When attack of H₂O₂ on the oxidized niobium nitride surface model NbO(OH)₂-NHNbO(OH)₂ in water that cleaves Nb–N and leaves O–O intact (3 extra explicit H2O, [etchant] = 1 M, incoming ligand coordinates to the metal first) is calculated with ωB97M-V/SMD//B3LYP-D4 (remark: this method missed its lab check; rough, as its top isn't a saddle; the metal has fewer neighbors than in many solids, so may react far more easily than its film; the metal may hold too few waters; ωB97M-V's barriers on metals are below measured ones; forms with a further bridge, which can be much lower, were left out), the maximum Gibbs energy rise from the reactants or any on- or off-path minimum to a later transition state at 25 °C is 39.4 kJ/mol and the log10 of the Eyring rate constant per bond (s⁻¹) at 25 °C and 1 M etchant is 5.9.

We ran rev-vdW-DF2 on r2SCAN+rVV10 geometries on one Ag atom on free-standing monolayer 1H-MoS2 with a 21.8° tilt boundary of pentagons and heptagons, with S-S bonds (remark: the same calculation in r2SCAN+rVV10 missed its lab check) and found that its E_ads at the most favorable site, referenced to the isolated atom, positive for binding is 1.14 eV and its energy at the most stable site relative to an adatom on the pristine sheet is -0.43 eV.

We ran HSE06 on r2SCAN geometries on the P6₃mc phase of GaN with 2.08% of its gallium atoms replaced by silicon (9.2×10²⁰ cm⁻³) (neutral dopants in a periodic supercell, undoped r2SCAN lattice parameters, without SOC) (remark: not checked against measurements) and found that its ΔE_VBM (doped minus undoped, host cores aligned) is -0.044 eV, its band-unfolding weight of the VBM state is 95 %, its silicon character of the valence band edge is 0.2 %, its CBM shift upon doping, with host-core alignment is -0.135 eV, its fraction of spectral weight preserved at the conduction band edge is 100 % and its atom-projected weight of Si at the conduction band edge EC is 0.6 %.

When a Ga vacancy with added 2 H near the interface of amorphous SiO2 on amorphous InGaZnO4 (model 2) (2.4 Å into the amorphous InGaZnO4 from interface 1) is calculated with TASK (remark: one site in one model; the defect moves or rebonds away from this site; includes a wider rearrangement of the stack; the same calculation in HSE06 missed its lab check), the +3/+1 CTL referenced to the VBM of amorphous InGaZnO₄ is 0.39 eV and the +1/-1 CTL referenced to the VBM of amorphous InGaZnO₄ is 0.35 eV.

When w-Al₀.₇₅Sc₀.₂₅N:La with La at 8.33% of cation sites ((0001) film, biaxial strain ε = 0%, one Al₃₂Sc₁₂La₄N₄₈ quasirandom cell, no domain walls) is calculated with r²SCAN (remark: not checked against measurements), the piezoelectric stress constant e33 is 2.20 C/m2, the piezoelectric stress constant e31 is -0.62 C/m2, the piezoelectric stress constant e15 is -0.42 C/m2 and the effective e31 of a clamped film is -1.72 C/m2.

When a B_O center in YAG (Y₃Al₅O₁₂) is calculated with DD-RSH-CAM (remark: the host's gap may be too wide), the charge-state transition level (+3/+2) referenced to the VBM is 5.36 eV, the charge-state transition level (+3/+2) under the CBM is 2.73 eV, the charge-state transition level (0/-1) referenced to the VBM is 5.79 eV, the charge-state transition level (0/-1) under the CBM is 2.30 eV, the charge-state transition level (-1/-2) referenced to the VBM is 6.82 eV and the charge-state transition level (-1/-2) under the CBM is 1.27 eV.

When the polar dissociation of an isolated RuH₃ molecule by electron impact to isomerized RuH₂⁺ and H⁻ is calculated with r2SCAN-D4//ωB97X-D3(BJ) (remark: not checked against measurements), the 0 K thermochemical limit for the reaction is 9.63 eV.

When the gas-phase ion-pair formation e⁻ + LaCl2(OiPr) → LaCl(OiPr)⁺ + Cl⁻ + e⁻ is calculated with PBE0-D3(BJ)//ωB97X-D3(BJ) (remark: not checked against measurements), the 0 K thermochemical limit for the reaction is 6.92 eV.

We ran HSE06+rVV10 on r2SCAN+rVV10 geometries on single Fe atom on freestanding 1T-ZrS₂ monolayer with one S vacancy in the top S layer (remark: the same calculation in r2SCAN+rVV10 missed its lab check) and found that its E_ads at the most favorable site, referenced to the isolated atom, positive for binding is 3.11 eV, its transition-state energy relative to the isolated atom, for passage through the sheet is -1.21 eV, its energy at the most stable site relative to an adatom on the pristine sheet is -0.06 eV and its ΔETS for passing through the sheet (ref. adatom on pristine sheet) is 1.84 eV.

When a Ga atom (bonded to 5 O at 1.89 to 2.03 Å) in amorphous phase of In-Ga-Zn-O with 4:2:3 cation stoichiometry (quenched, defect-free, sample ID 4) is calculated with HSE06 on r2SCAN geometries (remark: such values missed their lab check; a learned potential made the glass), the NQCC C_Q for Ga-71 is 13.7 MHz.

When the reaction O-[C3H9Si]* + HfCpCl3 → O-Hf(C5H5)Cl2* + [C3H9Si]Cl (HfCpCl3 = trichloro(cyclopentadienyl)hafnium) at a full inhibitor layer of (dimethylamino)trimethylsilane (bound by SiMe3(NMe2) + H* → SiC3H9* + C2H7N; 2.5 per nm²) on a-HfO₂ slab with 6.7 surface OH per nm² (A = 1.19 nm² per cell) is calculated with optB88-vdW//r2SCAN+rVV10 (remark: not checked against measurements; one patch of a glass that a learned potential made), the E(separated products) − E(separated reactants) is 0.31 eV.

When an isolated pair of neutral Y and Zr atoms (lowest electronic state found, spin-unrestricted) is calculated with scalar-relativistic PBE0 (remark: unlike r2SCAN's), the net number of unpaired spins at a separation of 1.6 Å is 1 and the net number of unpaired spins at a separation of 2.4 Å is 1.

We ran r2SCAN+rVV10 on SiPh(OMe)3 adsorbed on amorphous Al2O3 with 7.2 OH per nm² (coverage 0.45 per nm², intact) (remark: one small patch, and a learned potential made the glass; the surface is metastable, as it has a lower form) and found that its slab deformation energy is 0.62 eV, its deformation energy of the adsorbate is 0.28 eV, its adsorbate-surface interaction energy E_int at the adsorbed geometry is -2.57 eV and its E_ads,nl (nonlocal dispersion part of the adsorption energy) is -0.71 eV.

We ran ωB97M-V//ωB97X-D3(BJ) on gaseous Os(OH)3⁺ (triplet, cation of: trihydroxoosmium) (remark: the singlet is spin-contaminated, so the true gap is probably about twice this) and found that its electronic energy of the singlet state with respect to the triplet state is 0.37 eV.

We ran RPBE//rev-vdW-DF2 on TiCpCl adsorbed on Si-terminated C54-TiSi2(111) (remark: the same calculation in rev-vdW-DF2 missed its lab check) and found that its formation energy referenced to solid Ti and gas-phase CH₄, HCl and H₂ is 4.01 eV.

We ran B3LYP-D4/C-PCM on the second transition state in the aqueous cleavage of the Ge-H bond of GeH(SiH3)(OH)-H (a cluster model of SiGe) by HF (3 further explicit waters, etchant at 1 mol/L, associative path; at this point: Ge-H breaks and 4 H transfers) and found that its r(Ge–H_leaving) is 1.824 angstrom and its abs(ν_imag) is 948 cm-1.